WSTe, 2D form by PBE0@PBE → theoretical band gap E_g 2.35 eV
Mg4SnSi3N8 (space group P3m1) by DFT-r2SCAN (remark: doubtful) → orientationally averaged effective hole mass (harmonic average) 0.995 m_e
CoNiSi₂ (space group Pmc2₁), neutral vacancy on the silicon sublattice (next to 4 Co, 2 Ni and 2 Si), 32 atoms/cell by DFT (LDA) → density of states within about 0.4 eV of the Fermi energy 0.442 states/eV per atom
Zn₂Al₅ (space group C2/m), neutral vacancy on the aluminum sublattice (next to 10 Al and 2 Zn), supercell size: 35 atoms, chemical potential limit: Zn-rich by MACE-MPA-0 (machine-learned potential) → formation energy 0.55 eV
Th₃In₅ (space group Cmcm), lead incorporated on the indium sublattice (site 2 of 3), on 1 of 20 sublattice sites by DFT-PBEsol → substitution energy E_sub 0.19 eV
TaVO5 (space group Pmc21) by DFT-r2SCAN → formation enthalpy -2.71 eV atom⁻¹
ordered In₀.₄Ga₀.₆As (space group Imm2), (100) surface plane, 8.4 Å thick layer by DFT-PBE → electron affinity 3.97 eV
Cs₂PdI₂F₄ (space group C2/m), (100) surface plane, 17.7 Å thick layer by DFT-PBE → average nearest-neighbor distance ⟨d_NN⟩ 2.388 Å, film thickness t from the outermost nuclear positions 16.36 Å, minimum atomic pair distance r_min 1.965 Å